DFT results

- GaAlNAs (11-20) surface (R3m), thickness t = 5.4 Å: DFT-PBEsol ionization potential 5.03 eV
- Hf3ZrSSe7 (Cm): DFT-PBE (remark: doubtful: the gap is so narrow that the bands may be inverted) electron effective mass m* 0.41 m_e